Computed values

Crystal  Symmetry  Theory  Remark  Energy of mixing from Ga5P4Sb and Al5P4Sb in the Imm2 structure [meV/atom]
Al4GaP4Sb  Cm  PBEsol  doubtful: it includes the strain energy of another functional's geometry  9.633